Simulation summary

formula & space group & system & theory & remark & result \\
\hline
thermal ALD of RuAl on Al-terminated RuAl(100) from Ru(Me-amd)2(CO)2, then AlH(CH3)2 & - & doses: 10 Pa for 2 s then 100 Pa for 10 s, with 5 s purges, Me-amd: N,N'-dimethylacetamidinate & a mean-field microkinetic model on RPBE//rev-vdW-DF2 (worse than guessing on published processes) & this model missed its lab check; depends on steps whose barriers are unknown; growth from the precursor alone may be false; the precursor already loosens a ligand as it lands; the model has no sink for the precursor's carbon, so any that stays limits growth; some by-products' volatility is assumed; no growth of RuAl; that may be false, as this functional puts deposition too far uphill & net Al atom uptake per ALD cycle at 100 °C 0.00 atoms/nm²; net Ru atom uptake per ALD cycle at 100 °C 0.00 atoms/nm² \\
InGaZnO4 & P2/m & Re on Ga's site, Ga and Zn ordered in rows, charge +4, atom: In with 6 O at 2.12 to 2.53 Å, 3.8 Å from the defect & DFT-r2SCAN & - & net Bader charge on In in the ground state 1.94 e; Bader charge difference Δq of In (defective minus pristine crystal) 0.00 e \\
wurtzite InN & P6₃mc, #186 & point defect Ga_In, 1 × 10²⁰ neutral defects per cubic centimeter & HSE06 (partly with r²SCAN force constants) + T-matrix and Boltzmann transport & the same calculation in r2SCAN missed its lab check & avg. phonon-defect scattering rate (ΔIFC only, f = 0.5 THz) 0.0030 ns⁻¹; avg. phonon-defect scattering rate (ΔIFC only, f = 1 THz) 0.050 ns⁻¹; avg. phonon-defect scattering rate (ΔIFC only, f = 1.5 THz) 0.28 ns⁻¹; avg. phonon-defect scattering rate (ΔIFC only, f = 2 THz) 1.0 ns⁻¹; avg. phonon-defect scattering rate (ΔIFC only, f = 3 THz) 15 ns⁻¹; avg. phonon-defect scattering rate (ΔIFC only, f = 4 THz) 16 ns⁻¹ \\
amorphous InGaZnO_x (In/Ga/Zn molar ratio 1/4/1) & - & O atom (neighbours Ga at 1.89 Å (which has 4 O), Ga at 1.98 Å (4 O), Ga at 1.98 Å (4 O), In at 2.57 Å (5 O); 2.51 Å from the defect) at an O vacancy (charge +2; the missing O was bonded to 2 In and 1 Ga; nearest metals Ga at 2.2 Å, In at 2.5 Å, In at 2.6 Å, Ga at 3.1 Å and In at 3.4 Å) & DFT-r2SCAN & such values missed their lab check; a learned potential made the glass & ¹⁷O QCC (C_Q) 3.52 MHz; EFG tensor asymmetry 0.50 \\
the gas-phase reaction Co(CO)2(NO)(PMe3) → Co(CO)(NO)(PMe3) + CO & - & - & ωB97M-V//PBE0-D3(BJ) & this method missed its lab check; the functionals disagree widely; spin-contaminated & DH_298 (bond dissociation enthalpy) 123.1 kJ/mol; reaction Gibbs free energy at 298 K and 1 bar 72 kJ/mol; reaction Gibbs free energy at 500 K and 1 bar 37 kJ/mol; reaction Gibbs free energy at 700 K and 1 bar 1 kJ/mol \\
the reaction Ru(acac)* + H* → Ru* + Hacac* on Ru(10-11) & - & Hacac: acetylacetone (enol), acac: acetylacetonate & RPBE//rev-vdW-DF2 & close to its periodic image, so may depend on the cell's size; the saddle is only one stage's, and another may be higher; DFT didn't follow the whole path & ΔE‡ from the separately adsorbed reactants 1.72 eV \\
Ta4N3 & I4/mmm & Ru on N's site, an ordered alloy, the lowest of the inequivalent sites & DFT-r2SCAN & - & q_Bader(Ru) -1.66 e; μ(Ru) 0.0 μB; relaxation volume ΔV_rel 15.3 Å³; minimum Ru-Ta distance 2.37 Å \\
TaCl₅ adsorbed on AlN(0001) with NH₂ on 3/4 of the top Al atoms and NH₃ on the remaining 1/4 & - & intact molecule, surface coverage 1.00 nm^-2 & HSE06-D3//r²SCAN+rVV10 & not checked against measurements; the slab has an unscreened polarization field & adsorption energy, negative when adsorption is favourable -0.78 eV \\
clean (110) facet of Mo & - & reaction [C2H5O]* + Hf(NMe2)4 → NMe2* + [C2H5O]Hf(NMe2)3 (Hf(NMe2)4 = tetrakis(dimethylamido)hafnium) at a full inhibitor layer of ethanol (bound by EtOH → C2H5O* + ½ H2; 5.9 per nm²), less one molecule per cell,, lateral cell area: 1.54 nm² & optB88-vdW//r²SCAN+rVV10 & not checked against measurements; the reference layer relaxed to a lower form; the separated products may be too high & overall energy change of reaction from isolated reactants to isolated products 0.42 eV \\
H-terminated Si(100)-(2×1) (one H per dimer atom) & - & band of the C-C stretch of CH bonded to two C and Ru (mixed with the skeletal bend at Ru bonded to five C and three Si; the lower in wavenumber of 2 such; one mode per cell) at the reacting site after the step Si-H* + RuCp2 → Si-Ru(C5H5)* + CpH, lateral cell size 1.2 nm² & DFT-PBEsol & not checked against measurements; the product may have lower forms & IR intensity per cell with the field normal to the surface 3.6 km/mol \\
clean Ge(001)-(2×1) & - & reaction PH3(g) → PH2* + H* (dissociative adsorption; PH2 goes to the Ge atom and H to the Sn atom) at neighbouring atoms of two dimers in one row (bare Ge and bare Sn), 2.56 nm² slab cell & transition-state theory on RPBE//r²SCAN+rVV10 & r2SCAN+rVV10 missed its lab check on barriers & common logarithm of the barrier-crossing frequency per free site, in s⁻¹, from the gas at 1 Torr and 300 °C -2.2; common logarithm of the barrier-crossing frequency per free site, in s⁻¹, from the gas at 1 Torr and 400 °C -1.5; common logarithm of the barrier-crossing frequency per free site, in s⁻¹, from the gas at 1 Torr and 500 °C -1.0; log10 of the rate coefficient in s⁻¹ for crossing the barrier out of the adsorbed state at 300 °C 5.6; log10 of the rate coefficient in s⁻¹ for crossing the barrier out of the adsorbed state at 400 °C 6.6; log10 of the rate coefficient in s⁻¹ for crossing the barrier out of the adsorbed state at 500 °C 7.4 \\
parallel-stacked bilayer InSe halfway between the AbbA BccB and AbbA CaaC stackings & - & layers pressed together at 4 GPa, registry given from bottom to top, anions as capital letters & HSE06-D3(BJ) on r²SCAN+rVV10 geometries & not checked against measurements; sensitive to the layer spacing, which this method didn't relax & energy (enthalpy) relative to AbbA BccB stacking 76.32 meV per unit cell \\